Relaxed structures from a DFT study of Pd on Si's site at the perfect screw dislocation in Si (Fd-3m)

They can include metastable forms and reference structures, such as a clean host or a free molecule. Learned potentials proposed many of the starting structures, and made any amorphous part.

The defect in the dipole's cell (PdSi575), relaxed in r2SCAN:
576
Lattice="20.3435 -18.8596 1.9249 19.8426 18.8596 -1.9245 0 0 15.3992" pbc="T T T"
Si 28.892 9.81 -0.952
Si 13.276 8.989 -0.716
Si 26.66 9.058 -0.736
Si 13.276 6.628 -0.641
Si 15.5 9.78 -0.559
Si 24.411 13.006 -0.572
Si 17.764 5.878 -0.464
Si 24.445 5.917 -0.531
Si 19.983 6.682 -0.451
Si 19.973 9.039 -0.493
Si 22.196 9.842 -0.534
Si 15.496 12.137 -0.528
Si 22.187 12.201 -0.482
Si 17.717 12.936 -0.447
Si 17.793 3.524 -0.323
Si 17.695 15.29 -0.315
Si 19.908 16.104 -0.289
Si 13.571 -0.452 0.047
Si 32.455 0.349 -0.027
Si 15.736 0.366 -0.032
Si 39.056 0.386 0.014
Si 19.846 18.455 -0.038
Si 5.594 0.44 0.083
Si 24.648 -3.505 0.388
Si 13.503 -2.811 0.358
Si 28.798 0.549 0.378
Si 5.486 2.785 0.359
Si 34.537 3.487 0.406
Si 26.869 -2.695 0.528
Si 32.325 2.674 0.545
Si 11.318 -3.703 0.644
Si 7.718 3.509 0.607
Si 11.306 -6.023 0.72
Si 7.711 5.884 0.699
Si 29.146 -6.663 0.826
Si 30.014 6.674 0.859
Si 30.022 9.031 0.928
Si 9.054 -6.69 1.046
Si 9.925 6.655 1.043
Si 9.925 9.019 0.959
Si 31.359 -5.884 1.162
Si 31.353 -3.51 1.238
Si 27.762 6.012 1.181
Si 12.16 9.765 1.176
Si 25.549 9.842 1.238
Si 12.205 2.681 1.347
Si 27.748 3.697 1.259
Si 14.407 5.854 1.334
Si 25.546 12.208 1.301
Si 6.761 -2.666 1.382
Si 16.632 6.649 1.435
Si 23.328 6.703 1.404
Si 16.623 9.006 1.384
Si 23.32 9.06 1.373
Si 18.846 9.807 1.431
Si 14.38 12.913 1.39
Si 4.542 -3.49 1.504
Si 33.585 -2.793 1.533
Si 25.569 2.794 1.537
Si 14.425 3.494 1.486
Si 21.107 5.902 1.481
Si 18.834 12.163 1.474
Si 21.054 12.966 1.467
Si 10.286 -0.549 1.604
Si 18.918 2.737 1.635
Si 21.131 3.545 1.613
Si 21.023 15.32 1.609
Si 25.505 0.435 1.845
Si 33.529 -0.452 1.876
Si 23.34 -0.381 1.918
Si 2.194 0.413 1.912
Si 12.407 0.356 1.882
Si 18.991 0.386 1.898
Si 35.735 0.364 1.941
Si 16.784 -0.429 1.951
Si 6.672 -0.341 2.031
Si 19.156 -16.122 2.186
Si 21.368 -15.307 2.205
Si 21.279 -3.539 2.203
Si 16.831 -2.783 2.182
Si 23.489 -2.723 2.246
Si 21.347 -12.952 2.334
Si 19.089 -6.699 2.336
Si 21.307 -5.893 2.344
Si 14.619 -3.588 2.289
Si 35.666 2.708 2.278
Si 4.36 3.573 2.285
Si 16.888 -12.213 2.378
Si 23.566 -12.149 2.407
Si 16.878 -9.857 2.426
Si 23.565 -9.791 2.437
Si 19.099 -9.054 2.381
Si 14.631 -5.943 2.42
Si 14.667 -13.015 2.473
Si 25.79 -6.628 2.506
Si 10.154 -2.774 2.512
Si 12.414 -9.09 2.627
Si 25.785 -8.983 2.572
Si 12.417 -6.742 2.632
Si 28.04 -3.492 2.566
Si 31.158 3.493 2.578
Si 28.026 -5.86 2.689
Si 8.812 2.867 2.654
Si 31.154 5.855 2.709
Si 8.708 0.561 2.932
Si 28.782 0.583 2.859
Si 28.893 9.83 2.907
Si 7.935 -5.87 3.038
Si 11.059 5.851 3.037
Si 32.509 -6.745 3.083
Si 28.907 2.888 3.101
Si 26.661 9.078 3.15
Si 7.946 -3.5 3.156
Si 30.251 -2.761 3.183
Si 11.061 3.484 3.18
Si 13.284 6.636 3.222
Si 26.659 6.725 3.163
Si 13.278 8.998 3.152
Si 24.439 5.932 3.331
Si 15.504 9.782 3.296
Si 22.194 9.834 3.314
Si 15.496 12.138 3.329
Si 24.41 12.991 3.268
Si 34.713 -3.592 3.446
Si 17.758 5.871 3.385
Si 19.98 6.675 3.397
Si 19.971 9.032 3.354
Si 22.186 12.192 3.365
Si 17.715 12.94 3.41
Si 3.391 -2.722 3.488
Si 15.566 2.704 3.471
Si 17.784 3.514 3.524
Si 24.453 3.578 3.457
Si 17.689 15.296 3.546
Si 36.925 -2.786 3.555
Si 22.244 2.768 3.562
Si 19.901 16.106 3.571
Si 26.755 -0.336 3.73
Si 3.234 -0.382 3.83
Si 36.892 -0.434 3.81
Si 15.612 0.361 3.829
Si 22.284 0.418 3.827
Si 13.386 -0.457 3.93
Si 20.097 -0.402 3.855
Si 5.401 0.434 3.904
Si 32.511 0.362 3.888
Si 39.092 0.383 3.852
Si 19.823 18.454 3.852
Si 22.493 -16.096 4.104
Si 18.037 -15.342 4.148
Si 17.949 -3.569 4.122
Si 20.159 -2.754 4.097
Si 30.39 -0.547 4.117
Si 24.632 -3.489 4.231
Si 13.491 -2.802 4.208
Si 5.47 2.793 4.212
Si 18.011 -12.986 4.282
Si 24.687 -12.933 4.334
Si 20.23 -12.179 4.27
Si 20.221 -9.822 4.308
Si 22.443 -9.018 4.347
Si 15.755 -6.725 4.333
Si 22.436 -6.659 4.294
Si 17.972 -5.923 4.255
Si 26.85 -2.667 4.342
Si 34.526 3.49 4.262
Si 13.542 -12.238 4.443
Si 15.758 -9.082 4.367
Si 24.657 -5.851 4.385
Si 32.305 2.685 4.407
Si 26.909 -12.152 4.502
Si 13.54 -9.886 4.506
Si 26.909 -9.797 4.512
Si 11.259 -3.525 4.459
Si 7.656 3.683 4.493
Si 11.266 -5.9 4.557
Si 7.668 6.002 4.566
Si 29.145 -6.687 4.676
Si 30.02 6.655 4.699
Si 29.138 -9.045 4.754
Si 9.928 9.024 4.811
Si 30.02 9.017 4.772
Si 9.051 -6.667 4.906
Si 9.921 6.667 4.889
Si 31.398 -6.023 4.99
Si 31.414 -3.705 5.04
Si 27.801 5.897 5.04
Si 27.805 3.529 5.131
Si 12.157 9.775 5.053
Si 25.534 9.866 5.099
Si 6.771 -2.699 5.202
Si 12.215 2.651 5.226
Si 14.408 5.838 5.19
Si 16.626 9.002 5.236
Si 23.314 9.064 5.228
Si 25.532 12.221 5.162
Si 14.377 12.916 5.25
Si 4.551 -3.509 5.341
Si 14.434 3.474 5.345
Si 21.1 5.906 5.334
Si 16.633 6.642 5.288
Si 23.319 6.707 5.262
Si 18.85 9.804 5.281
Si 18.842 12.162 5.323
Si 21.064 12.968 5.315
Si 33.594 -2.813 5.374
Si 25.578 2.789 5.382
Si 8.689 0.532 5.454
Si 18.911 2.738 5.486
Si 21.124 3.55 5.467
Si 21.038 15.326 5.455
Si 33.658 -0.458 5.724
Si 6.57 -0.374 5.736
Si 18.979 0.386 5.736
Si 25.66 0.442 5.658
Si 16.786 -0.431 5.76
Si 23.445 -0.374 5.757
Si 2.189 0.411 5.819
Si 35.823 0.357 5.787
Si 12.303 0.325 5.876
Si 19.168 -16.126 6.034
Si 16.826 -2.782 6.025
Si 21.379 -15.316 6.053
Si 14.616 -3.592 6.135
Si 21.281 -3.532 6.055
Si 23.493 -2.718 6.098
Si 35.676 2.699 6.118
Si 4.355 3.571 6.143
Si 21.354 -12.96 6.183
Si 16.885 -12.211 6.231
Si 19.099 -9.051 6.233
Si 19.09 -6.695 6.19
Si 21.309 -5.888 6.195
Si 14.664 -13.013 6.332
Si 23.572 -12.157 6.257
Si 16.878 -9.855 6.278
Si 23.563 -9.802 6.286
Si 25.781 -6.659 6.346
Si 14.632 -5.947 6.262
Si 12.408 -9.088 6.45
Si 25.789 -9.02 6.414
Si 12.409 -6.731 6.435
Si 27.997 -3.51 6.374
Si 8.822 2.756 6.361
Si 31.129 3.478 6.445
Si 28.004 -5.874 6.526
Si 10.164 -2.883 6.506
Si 30.368 -0.597 6.609
Si 31.138 5.847 6.562
Si 10.268 -0.577 6.781
Si 28.892 9.813 6.752
Si 7.918 -5.864 6.899
Si 30.249 -2.902 6.867
Si 11.042 5.85 6.881
Si 32.502 -6.733 6.977
Si 7.916 -3.498 7.037
Si 11.03 3.481 7.003
Si 26.663 6.709 6.98
Si 13.28 8.979 7.004
Si 26.661 9.063 6.98
Si 28.917 2.751 7.053
Si 13.277 6.62 7.07
Si 15.502 9.777 7.145
Si 24.412 13.006 7.131
Si 17.765 5.878 7.239
Si 24.444 5.922 7.177
Si 19.974 9.039 7.209
Si 22.196 9.842 7.169
Si 15.5 12.135 7.178
Si 22.189 12.201 7.22
Si 34.7 -3.59 7.305
Si 3.414 -2.724 7.329
Si 15.583 2.709 7.332
Si 24.461 3.567 7.308
Si 19.984 6.682 7.252
Si 17.72 12.934 7.256
Si 36.91 -2.784 7.418
Si 22.248 2.765 7.409
Si 17.794 3.523 7.38
Si 17.698 15.289 7.389
Si 19.91 16.104 7.413
Si 32.373 0.304 7.594
Si 13.572 -0.451 7.749
Si 3.372 -0.379 7.687
Si 20.096 -0.401 7.695
Si 26.65 -0.381 7.683
Si 36.834 -0.438 7.717
Si 15.737 0.366 7.672
Si 22.31 0.414 7.652
Si 39.034 0.38 7.731
Si 19.845 18.455 7.665
Si 5.596 0.44 7.784
Si 20.156 -2.753 7.948
Si 28.777 0.509 7.888
Si 22.486 -16.095 7.969
Si 18.041 -15.342 7.992
Si 17.944 -3.563 7.971
Si 18.013 -12.988 8.129
Si 20.231 -12.182 8.115
Si 22.431 -6.669 8.143
Si 17.966 -5.92 8.105
Si 24.623 -3.515 8.074
Si 13.505 -2.811 8.06
Si 5.486 2.785 8.06
Si 34.522 3.464 8.097
Si 24.687 -12.933 8.195
Si 20.221 -9.827 8.156
Si 15.752 -9.082 8.218
Si 22.441 -9.024 8.195
Si 15.746 -6.725 8.185
Si 24.652 -5.871 8.229
Si 26.836 -2.709 8.197
Si 32.306 2.636 8.222
Si 13.526 -12.232 8.294
Si 11.319 -3.702 8.345
Si 7.718 3.511 8.307
Si 26.902 -12.133 8.401
Si 13.524 -9.867 8.354
Si 26.904 -9.783 8.39
Si 11.307 -6.021 8.421
Si 7.711 5.886 8.4
Si 29.135 -6.678 8.518
Si 29.14 -9.04 8.606
Si 30.021 6.663 8.555
Si 30.022 9.024 8.627
Si 9.055 -6.687 8.748
Si 9.925 6.658 8.744
Si 9.924 9.024 8.661
Si 31.353 -5.921 8.851
Si 31.343 -3.552 8.891
Si 27.783 5.965 8.888
Si 12.154 9.781 8.885
Si 25.549 9.844 8.948
Si 12.205 2.681 9.048
Si 27.787 3.632 8.963
Si 14.408 5.851 9.041
Si 25.546 12.21 9.006
Si 6.762 -2.666 9.082
Si 16.632 6.648 9.137
Si 23.328 6.703 9.111
Si 16.625 9.005 9.087
Si 23.32 9.061 9.077
Si 18.846 9.807 9.132
Si 14.376 12.924 9.089
Si 4.544 -3.49 9.205
Si 33.563 -2.8 9.228
Si 25.587 2.787 9.238
Si 14.425 3.492 9.19
Si 21.108 5.901 9.185
Si 18.837 12.162 9.176
Si 21.056 12.967 9.168
Si 10.286 -0.549 9.304
Si 18.92 2.736 9.339
Si 21.134 3.545 9.319
Si 21.026 15.321 9.309
Si 33.368 -0.47 9.593
Si 23.383 -0.382 9.636
Si 2.193 0.415 9.612
Si 12.405 0.356 9.582
Si 18.994 0.385 9.608
Si 25.567 0.433 9.562
Si 16.785 -0.43 9.655
Si 6.676 -0.34 9.731
Si 35.63 0.343 9.655
Si 19.149 -16.127 9.891
Si 21.363 -15.311 9.908
Si 21.281 -3.539 9.905
Si 16.832 -2.784 9.885
Si 23.495 -2.728 9.949
Si 21.343 -12.956 10.036
Si 19.088 -6.701 10.037
Si 21.307 -5.895 10.045
Si 14.62 -3.589 9.99
Si 35.636 2.689 9.98
Si 4.361 3.576 9.986
Si 16.879 -12.224 10.077
Si 23.563 -12.152 10.108
Si 16.874 -9.865 10.126
Si 23.561 -9.794 10.137
Si 19.095 -9.059 10.081
Si 14.631 -5.945 10.121
Si 14.657 -13.031 10.169
Si 25.779 -6.634 10.202
Si 27.999 -3.507 10.218
Si 10.154 -2.773 10.213
Si 12.414 -9.094 10.327
Si 25.781 -8.988 10.27
Si 12.417 -6.745 10.333
Si 31.165 3.47 10.267
Si 28.016 -5.873 10.381
Si 28.945 0.419 10.366
Si 8.814 2.869 10.354
Si 31.155 5.838 10.405
Si 8.71 0.563 10.632
Si 28.895 9.823 10.606
Si 7.935 -5.869 10.74
Si 30.184 -2.679 10.71
Si 11.058 5.855 10.737
Si 32.498 -6.72 10.793
Si 28.958 2.746 10.786
Si 26.668 9.059 10.848
Si 7.946 -3.499 10.857
Si 11.061 3.487 10.88
Si 13.281 6.644 10.924
Si 26.674 6.697 10.862
Si 13.274 9.009 10.854
Si 24.447 5.923 11.031
Si 15.502 9.787 10.994
Si 22.193 9.836 11.015
Si 15.493 12.144 11.026
Si 24.409 12.996 10.968
Si 34.703 -3.58 11.146
Si 17.758 5.87 11.085
Si 19.979 6.676 11.097
Si 19.971 9.033 11.055
Si 22.187 12.193 11.065
Si 17.714 12.942 11.107
Si 3.393 -2.72 11.187
Si 15.566 2.701 11.172
Si 17.783 3.514 11.224
Si 24.469 3.568 11.16
Si 17.689 15.298 11.242
Si 36.919 -2.784 11.253
Si 22.256 2.763 11.264
Si 19.901 16.107 11.267
Si 26.869 -0.376 11.44
Si 3.24 -0.379 11.526
Si 36.861 -0.432 11.498
Si 15.608 0.358 11.528
Si 22.311 0.413 11.536
Si 39.072 0.384 11.543
Si 19.827 18.457 11.536
Si 13.382 -0.458 11.63
Si 20.115 -0.404 11.558
Si 5.405 0.437 11.601
Si 32.299 0.305 11.674
Si 22.494 -16.094 11.805
Si 18.016 -15.356 11.848
Si 17.953 -3.57 11.824
Si 20.165 -2.756 11.801
Si 24.636 -3.5 11.932
Si 13.49 -2.803 11.908
Si 5.473 2.796 11.911
Si 17.998 -12.998 11.983
Si 24.689 -12.929 12.035
Si 20.22 -12.187 11.97
Si 20.216 -9.828 12.008
Si 22.439 -9.023 12.048
Si 15.755 -6.729 12.033
Si 22.435 -6.664 11.995
Si 17.973 -5.926 11.956
Si 26.862 -2.7 12.044
Pd 30.182 -0.68 12.009
Si 34.492 3.457 11.963
Si 13.539 -12.25 12.141
Si 15.756 -9.087 12.067
Si 24.658 -5.859 12.088
Si 32.25 2.655 12.131
Si 26.912 -12.143 12.203
Si 13.538 -9.894 12.206
Si 26.913 -9.785 12.213
Si 11.258 -3.527 12.159
Si 7.659 3.689 12.193
Si 11.266 -5.903 12.257
Si 7.671 6.009 12.265
Si 29.143 -6.66 12.373
Si 30.024 6.641 12.397
Si 29.143 -9.025 12.454
Si 9.928 9.039 12.509
Si 30.02 9.006 12.47
Si 9.051 -6.671 12.605
Si 9.923 6.678 12.587
Si 31.371 -5.907 12.661
Si 31.369 -3.537 12.694
Si 27.819 5.843 12.728
Si 12.148 9.82 12.736
Si 27.843 3.454 12.825
Si 25.535 9.865 12.789
Si 6.771 -2.697 12.901
Si 12.214 2.651 12.924
Si 14.408 5.838 12.886
Si 16.625 9.004 12.933
Si 23.315 9.062 12.925
Si 25.532 12.22 12.856
Si 14.373 12.929 12.942
Si 4.55 -3.506 13.041
Si 14.433 3.474 13.042
Si 21.101 5.905 13.031
Si 16.631 6.644 12.986
Si 23.32 6.704 12.958
Si 18.849 9.806 12.979
Si 18.841 12.164 13.02
Si 21.062 12.97 13.014
Si 33.587 -2.779 13.07
Si 25.6 2.77 13.081
Si 8.69 0.533 13.153
Si 18.912 2.736 13.182
Si 21.125 3.549 13.162
Si 21.037 15.327 13.153
Si 6.571 -0.372 13.435
Si 33.632 -0.425 13.438
Si 18.976 0.384 13.428
Si 25.735 0.428 13.361
Si 16.784 -0.433 13.455
Si 23.495 -0.379 13.457
Si 2.192 0.414 13.51
Si 35.813 0.369 13.474
Si 12.301 0.325 13.575
Si 19.161 -16.126 13.731
Si 16.825 -2.784 13.724
Si 21.374 -15.315 13.751
Si 14.615 -3.595 13.834
Si 21.292 -3.533 13.758
Si 23.511 -2.721 13.806
Si 35.671 2.706 13.817
Si 4.357 3.574 13.841
Si 21.353 -12.959 13.882
Si 16.871 -12.226 13.932
Si 19.094 -9.057 13.934
Si 19.09 -6.698 13.89
Si 21.311 -5.89 13.897
Si 14.645 -13.036 14.033
Si 23.573 -12.154 13.957
Si 16.871 -9.865 13.978
Si 23.567 -9.797 13.986
Si 14.63 -5.95 13.961
Si 12.407 -9.094 14.148
Si 25.795 -9.01 14.116
Si 12.407 -6.736 14.134
Si 25.791 -6.646 14.051
Si 28.023 -3.483 14.093
Si 8.822 2.757 14.059
Si 28.017 -5.852 14.235
Si 10.162 -2.883 14.205
Si 31.115 3.481 14.171
Si 31.135 5.848 14.272
Si 10.267 -0.577 14.481
Si 30.438 -0.457 14.498
Si 7.918 -5.865 14.597
Si 30.26 -2.786 14.603
Si 11.042 5.852 14.577
Si 32.482 -6.669 14.655
Si 7.915 -3.498 14.735
Si 11.031 3.483 14.7
Si 26.663 6.705 14.653
Si 28.913 2.749 14.81
Si 34.695 -3.579 14.995
Si 3.412 -2.722 15.028
Si 15.582 2.708 15.029
Si 24.462 3.561 14.997
Si 36.91 -2.779 15.11
Si 22.247 2.762 15.101
Si 22.304 0.409 15.328
Si 3.369 -0.378 15.383
Si 20.092 -0.403 15.38
Si 26.693 -0.368 15.423
Si 36.865 -0.43 15.389
Si 20.156 -2.754 15.644
Si 22.488 -16.092 15.664
Si 18.039 -15.338 15.689
Si 17.943 -3.564 15.669
Si 18.013 -12.985 15.828
Si 20.231 -12.18 15.814
Si 22.438 -6.664 15.844
Si 17.965 -5.921 15.804
Si 24.69 -12.93 15.893
Si 20.223 -9.824 15.855
Si 15.751 -9.083 15.918
Si 22.444 -9.02 15.895
Si 15.746 -6.726 15.883
Si 24.66 -5.862 15.934
Si 13.523 -12.233 15.998
Si 26.905 -12.127 16.101
Si 13.523 -9.868 16.053
Si 26.91 -9.776 16.09
Si 29.144 -9.028 16.307
